Computed values

compound, functional, band offset VBM(CuAlSe2) − VBM(Rb2Se3) [eV], band offset CBM(CuAlSe2) − CBM(Rb2Se3) [eV]
tetragonal CuAlSe2(101) on an orthorhombic Rb2Se3(110) substrate, r²SCAN+rVV10 with HSE06 band edges, -0.426, 0.340